DFT results

Co7Al (Fm-3m) | TM | magnetic moment 1.31 μB per atom
TlLaS<sub>2</sub> (R-3m), on the lattice of LaTlSe2 | r2SCAN | elastic Debye temperature θ<sub>D</sub> 188.9 K
double perovskite AgCs<sub>2</sub>AsCl<sub>6</sub> (Fm-3m), on the lattice of Cs2AgSbCl6 | GLLB-SC | calculated minimum vertical band gap 3.353 eV
Pt<sub>2</sub>Rh<sub>3</sub>Fe<sub>2</sub> (C2/m), on the lattice of Ir2Rh3Pt2 | HSE06 | calculated VBM–CBM gap 0.00 eV
rock-salt InP, +1.6% uniaxial strain along [110] | PBEsol+SOC | calculated VBM–CBM gap 0.00 eV [lab value: InP (phase not stated): band gap 1.35 eV (p-type layer)]
TiNi6Ge6 (P6/mmm) | PET-OMat-S (machine-learned potential) | ΔE<sub>f</sub> -0.32 eV/atom
ordered Sn<sub>0.5</sub>Si<sub>0.5</sub>As (I-42d) | r2SCAN | cell length a 6.797 angstrom | c-axis length 8.428 angstrom | ρ<sub>calc</sub> 5.060 g/cm³ | ⟨d<sub>NN</sub>⟩ 2.504 angstrom
Co<sub>2</sub>Ni<sub>3</sub>Mo (P-6m2) | LDA | mean density of states in a window of roughly ±0.2 eV centred on E<sub>F</sub> 1.124 states/eV per atom | spin polarization P close to the Fermi level -47.94 % | largest single-site spin moment (m<sub>max</sub>) 1.627 Bohr magnetons | atomic orbital magnetic moment (most magnetic element) 0.090 Bohr magnetons